{"compound": "amorphous InGaZnO4 with a low mass density of 4.75 g cm⁻³", "system": "O atom (neighbours Zn at 1.93 Å (which has 3 O), In at 2.09 Å (4 O), In at 2.09 Å (5 O); 2.86 Å from the defect) at an O vacancy holding one H (charge +1; as H on metal; the missing O was bonded to 2 In, 1 Ga and 1 Zn; nearest metals Zn at 2.1 Å, Ga at 2.2 Å, In at 2.6 Å, In at 2.7 Å and Ga at 3.3 Å)", "method": "HSE06 on r2SCAN geometries", "remark": "such values missed their lab check; a learned potential made the glass", "¹⁷O C_Q [MHz]": 6.10, "electric field gradient asymmetry parameter": 0.40}
{"compound": "In2O3 in the amorphous phase", "system": "O atom (bonded to 4 In at 2.10 to 2.51 Å), non-defective cell, melt-quench realization 3", "method": "LAK on r2SCAN geometries", "remark": "such values missed their lab check; a learned potential made the glass", "¹⁷O C_Q [MHz]": 2.87}
{"compound": "amorphous In-Ga-Zn-O (In:Ga:Zn = 5:1:3)", "system": "O atom (bonded to 3 In and 1 Zn; 3.80 Å from the defect) at an O vacancy holding one H (charge +1; as H on metal; the missing O was bonded to 3 In and 1 Zn; nearest metals Zn at 1.6 Å, In at 2.1 Å, In at 2.6 Å, Zn at 3.0 Å and In at 3.0 Å)", "method": "HSE06 on r2SCAN geometries", "remark": "such values missed their lab check; a learned potential made the glass", "¹⁷O C_Q [MHz]": 2.75}
{"compound": "Ga2O3 in the amorphous phase", "system": "O atom (bonded to 3 Ga; 2.50 Å from the defect) at an O vacancy (charge +2; the missing O was bonded to 3 Ga; nearest metals Ga at 1.8 Å, Ga at 2.2 Å, Ga at 2.4 Å, Ga at 2.4 Å and Ga at 3.2 Å)", "method": "HSE06 on r2SCAN geometries", "remark": "such values missed their lab check; a learned potential made the glass; includes a lasting rearrangement of the glass", "¹⁷O C_Q [MHz]": 4.64}
{"compound": "indium zinc oxide (amorphous, 1 In per 1 Zn)", "system": "O atom (bonded to 4 In; 3.42 Å from the defect) at interstitial H (charge -1; as a hydroxyl; nearest metals Zn at 2.7 Å, In at 2.7 Å, In at 2.8 Å, Zn at 2.8 Å and In at 3.0 Å)", "method": "LAK on r2SCAN geometries", "remark": "such values missed their lab check; a learned potential made the glass; it may ionize in a larger cell; metals trap two of the electrons, and in HSE06 such forms are almost never as stable as charge +1; includes a lasting rearrangement of the glass", "¹⁷O C_Q [MHz]": 1.40}
{"compound": "amorphous In-Ga-Zn oxide (In:Ga:Zn = 2:1:1)", "system": "O atom (bonded to 2 In, 1 Ga and 1 Zn; 3.26 Å from the defect) at interstitial H (charge -1; as H on metal; nearest metals Zn at 1.5 Å, Ga at 2.1 Å, In at 2.6 Å, In at 3.2 Å and Ga at 3.5 Å)", "method": "DFT-r2SCAN", "remark": "such values missed their lab check; a learned potential made the glass; usually not the lowest form at this charge", "¹⁷O C_Q [MHz]": -3.96, "electric field gradient asymmetry parameter": 0.68}
{"compound": "amorphous In-Ga-Zn-O (In:Ga:Zn = 1:1:2)", "system": "O atom (bonded to 2 In, 1 Ga and 1 Zn at 1.85 to 2.30 Å), non-defective cell, melt-quench realization 2", "method": "LAK on r2SCAN geometries", "remark": "such values missed their lab check; a learned potential made the glass", "¹⁷O C_Q [MHz]": -2.37}
{"compound": "indium gallium oxide (amorphous, 2 In per 1 Ga)", "system": "O atom (bonded to 2 In and 1 Ga; to 1 In and 2 Ga without the defect; 3.68 Å from the defect) at an O vacancy (charge +2; the missing O was bonded to 1 In and 2 Ga; nearest metals Ga at 2.3 Å, Ga at 2.4 Å, In at 2.4 Å, Ga at 3.1 Å and Ga at 3.1 Å)", "method": "HSE06 on r2SCAN geometries", "remark": "such values missed their lab check; a learned potential made the glass; the structure isn't a minimum in HSE06; includes a lasting rearrangement of the glass", "¹⁷O C_Q [MHz]": 6.17}
{"compound": "amorphous In-Ga-Zn-O (In:Ga:Zn = 1:3:6)", "system": "O atom (bonded to 1 Ga and 2 Zn at 1.83 to 1.95 Å), non-defective cell, melt-quench realization 2", "method": "r2SCAN with semicore states", "remark": "such values missed their lab check; a learned potential made the glass; the sign means little, as η is near 1", "¹⁷O C_Q [MHz]": -4.02}
{"compound": "gallium zinc oxide (amorphous, 1 Ga per 5 Zn)", "system": "O atom (bonded to 2 Ga and 1 Zn; 3.21 Å from the defect) at an O vacancy holding one H (charge -1; as H on metal; the missing O was bonded to 2 Ga and 1 Zn; nearest metals Ga at 1.7 Å, Zn at 1.8 Å, Ga at 2.5 Å, Zn at 3.1 Å and Zn at 3.3 Å)", "method": "LAK on r2SCAN geometries", "remark": "such values missed their lab check; a learned potential made the glass; metals trap two of the electrons, and in HSE06 such forms are almost never as stable as charge +1", "¹⁷O C_Q [MHz]": 5.04}
{"compound": "amorphous In-Ga-Zn oxide (In:Ga:Zn = 1:4:1)", "system": "O atom (bonded to 2 In and 1 Ga; 3.07 Å from the defect) at interstitial H (charge +1; as a hydroxyl; nearest metals In at 2.4 Å, Ga at 2.5 Å, Ga at 2.6 Å, Ga at 2.8 Å and Ga at 3.0 Å)", "method": "HSE06 on r2SCAN geometries", "remark": "such values missed their lab check; a learned potential made the glass", "¹⁷O C_Q [MHz]": 5.59}
{"compound": "amorphous In-Ga-Zn oxide (In:Ga:Zn = 4:1:1)", "system": "O atom (neighbours Zn at 1.94 Å (which has 4 O), In at 2.09 Å (6 O), In at 2.11 Å (5 O); 2.63 Å from the defect) at interstitial H (charge -1; as H on metal; nearest metals In at 1.8 Å, In at 2.1 Å, Zn at 2.2 Å, Zn at 2.8 Å and Ga at 3.0 Å)", "method": "DFT-r2SCAN", "remark": "such values missed their lab check; a learned potential made the glass; the structure isn't a minimum in HSE06; usually not the lowest form at this charge", "¹⁷O C_Q [MHz]": 3.79, "electric field gradient asymmetry parameter": 0.64}
{"compound": "amorphous In-Ga-Zn-O (In:Ga:Zn = 2:1:2)", "system": "O atom (bonded to 1 In and 2 Zn; to 1 In and 3 Zn without the defect; 2.51 Å from the defect) at an O vacancy holding one H (charge +1; as H on metal; the missing O was bonded to 3 In and 1 Zn; nearest metals Zn at 1.8 Å, In at 2.2 Å, In at 2.4 Å, In at 2.6 Å and In at 3.2 Å)", "method": "HSE06 on r2SCAN geometries", "remark": "such values missed their lab check; a learned potential made the glass", "¹⁷O C_Q [MHz]": -2.90}
{"compound": "amorphous In-Ga-Zn-O (In:Ga:Zn = 4:2:3)", "system": "O atom (bonded to 3 In; 2.61 Å from the defect) at an O vacancy holding two H (charge +2; as one H on metal and a hydroxyl; the missing O was bonded to 2 In and 2 Ga; nearest metals Ga at 1.8 Å, Ga at 2.2 Å, In at 2.4 Å, In at 2.5 Å and Zn at 3.5 Å)", "method": "HSE06 on r2SCAN geometries", "remark": "such values missed their lab check; a learned potential made the glass", "¹⁷O C_Q [MHz]": 5.68}
{"compound": "amorphous In-Ga-Zn-O (In:Ga:Zn = 1:1:4)", "system": "O atom (bonded to 1 Ga and 3 Zn; 2.96 Å from the defect) at an O vacancy (charge 0; the missing O was bonded to 1 In, 1 Ga and 1 Zn; nearest metals In at 1.9 Å, Zn at 2.0 Å, Ga at 2.0 Å, Zn at 3.2 Å and Zn at 3.3 Å)", "method": "HSE06 on r2SCAN geometries", "remark": "such values missed their lab check; a learned potential made the glass; it may ionize in a larger cell", "¹⁷O C_Q [MHz]": 1.90}
{"compound": "indium gallium oxide (amorphous, 1 In per 5 Ga)", "system": "O atom (bonded to 2 In and 2 Ga; 2.96 Å from the defect) at an O vacancy (charge 0; the missing O was bonded to 2 In and 2 Ga; nearest metals In at 2.0 Å, In at 2.0 Å, Ga at 2.1 Å, Ga at 2.5 Å and Ga at 3.1 Å)", "method": "HSE06 on r2SCAN geometries", "remark": "such values missed their lab check; a learned potential made the glass", "¹⁷O C_Q [MHz]": 3.86}
{"compound": "amorphous In-Ga-Zn-O (In:Ga:Zn = 1:3:2)", "system": "O atom (bonded to 1 In and 2 Ga at 1.84 to 2.21 Å), non-defective cell, melt-quench realization 7", "method": "LAK on r2SCAN geometries", "remark": "such values missed their lab check; a learned potential made the glass", "¹⁷O C_Q [MHz]": 4.51}
{"compound": "amorphous In-Ga-Zn-O (In:Ga:Zn = 1:2:1)", "system": "O atom (bonded to 2 Ga and 1 Zn; 3.67 Å from the defect) at interstitial H (charge +1; as a hydroxyl; nearest metals Ga at 2.5 Å, Ga at 2.5 Å, In at 2.6 Å, Ga at 2.9 Å and Ga at 3.3 Å)", "method": "LAK on r2SCAN geometries", "remark": "such values missed their lab check; a learned potential made the glass", "¹⁷O C_Q [MHz]": 4.54}
{"compound": "indium gallium oxide (amorphous, 3 In per 1 Ga)", "system": "O atom (bonded to 3 In and 1 Ga; 2.62 Å from the defect) at an O vacancy (charge 0; the missing O was bonded to 1 In and 2 Ga; nearest metals Ga at 2.0 Å, In at 2.0 Å, Ga at 2.7 Å, Ga at 3.2 Å and In at 3.5 Å)", "method": "HSE06 on r2SCAN geometries", "remark": "such values missed their lab check; a learned potential made the glass", "¹⁷O C_Q [MHz]": 3.29}
{"compound": "gallium zinc oxide (amorphous, 1 Ga per 1 Zn)", "system": "O atom (bonded to 2 Ga and 1 Zn; 3.02 Å from the defect) at interstitial H (charge +1; as a hydroxyl; nearest metals Ga at 2.4 Å, Ga at 2.6 Å, Zn at 2.6 Å, Zn at 2.6 Å and Zn at 2.6 Å)", "method": "DFT-r2SCAN", "remark": "such values missed their lab check; a learned potential made the glass; includes a lasting rearrangement of the glass", "¹⁷O C_Q [MHz]": 6.07, "electric field gradient asymmetry parameter": 0.45}
{"compound": "amorphous In-Ga-Zn-O (In:Ga:Zn = 10:1:1)", "system": "O atom (bonded to 3 In and 1 Zn; 3.73 Å from the defect) at interstitial H (charge -1; as a hydroxyl; nearest metals Zn at 2.5 Å, In at 2.6 Å, In at 2.6 Å, In at 3.0 Å and In at 3.3 Å)", "method": "DFT-r2SCAN", "remark": "such values missed their lab check; a learned potential made the glass; it may ionize in a larger cell; metals trap two of the electrons, and in HSE06 such forms are almost never as stable as charge +1", "¹⁷O C_Q [MHz]": -0.88, "electric field gradient asymmetry parameter": 0.75}
{"compound": "amorphous In-Ga-Zn-O (In:Ga:Zn = 2:1:3)", "system": "O atom (bonded to 2 In and 2 Ga; 3.59 Å from the defect) at an O vacancy holding one H (charge +1; as H on metal; the missing O was bonded to 2 In, 1 Ga and 1 Zn; nearest metals In at 2.1 Å, In at 2.3 Å, Ga at 2.3 Å, Zn at 3.0 Å and Zn at 3.4 Å)", "method": "LAK on r2SCAN geometries", "remark": "such values missed their lab check; a learned potential made the glass; the sign means little, as η is near 1", "¹⁷O C_Q [MHz]": 1.52}
{"compound": "amorphous In-Zn oxide (In:Zn = 1:2)", "system": "O atom (bonded to 2 In and 2 Zn at 1.92 to 2.41 Å), defect-free, quenched sample 2", "method": "HSE06 on r2SCAN geometries", "remark": "such values missed their lab check; a learned potential made the glass", "¹⁷O C_Q [MHz]": 3.54}
{"compound": "amorphous In-Ga-Zn-O (In:Ga:Zn = 5:1:6)", "system": "O atom (bonded to 1 In and 3 Zn at 1.88 to 2.26 Å), non-defective cell, melt-quench realization 1", "method": "LAK on r2SCAN geometries", "remark": "such values missed their lab check; a learned potential made the glass", "¹⁷O C_Q [MHz]": -2.20}
{"compound": "amorphous In-Ga-Zn-O (In:Ga:Zn = 3:2:1)", "system": "O atom (bonded to 1 In and 2 Ga; 2.97 Å from the defect) at interstitial H (charge +1; as a hydroxyl; nearest metals Ga at 2.4 Å, Ga at 2.7 Å, In at 2.8 Å, Ga at 3.1 Å and Ga at 3.4 Å)", "method": "HSE06 on r2SCAN geometries", "remark": "such values missed their lab check; a learned potential made the glass", "¹⁷O C_Q [MHz]": 6.25}
{"compound": "amorphous In-Ga-Zn-O (In:Ga:Zn = 2:2:1)", "system": "O atom (bonded to 1 In, 1 Ga and 1 Zn at 1.82 to 2.11 Å), non-defective cell, melt-quench realization 6", "method": "r2SCAN with semicore states", "remark": "such values missed their lab check; a learned potential made the glass", "¹⁷O C_Q [MHz]": -3.16}